Computed values

At the hybrid DFT (HSE06) level, Ce2SbON in I-4m2 shows a calculated electronic band gap of 0.30 eV. At the DFT (r2SCAN) level, Ca2Rh5ZnSi2 in P4/mbm shows a calculated electronic band gap of 0.00 eV. At the DFT (r2SCAN) level, La2ZrFe9 in R-3m shows a calculated electronic band gap of 0.00 eV. According to hybrid DFT (HSE06), Sr2TaWO6 in Fm-3m has a calculated electronic band gap of 0.55 eV. According to DFT (r2SCAN), Y2CuAl in Amm2 has a calculated electronic band gap of 0.00 eV. At the r2SCAN+U level, BiMnCrO6 in P42nm shows a calculated electronic band gap of 0.15 eV. According to r2SCAN+rVV10, CuCrTe4 in P2/m has a calculated electronic band gap of 0.00 eV. At the hybrid DFT (HSE06) level, PuBrCl3 in Cmcm shows a calculated electronic band gap of 1.93 eV.